DFT results

Crystal; Space group; Theory; Modulus of the Eu atomic spin moment with SO coupling [μB]; Cm spin moment magnitude (with SOC) [μB]; Total m_s (with SOC) [μB per formula unit]
EuAl2CmO6; Imm2; r²SCAN; 6.03; 6.16; 12.80